According to RPBE on r2SCAN geometries, dissolved Li in HfB2 (P6/mmm) (rich limits set by the pure elements or spontaneous vacancies, ignoring other compounds) (remark: not checked against measurements; may not be converged with the cell's size; this route is in doubt) has an equilibrium activation energy of diffusion as an interstitial, from its most stable site (Hf-rich) of 4.98 eV and an equilibrium activation energy of diffusion as an interstitial, from its most stable site (B-rich) of 7.91 eV.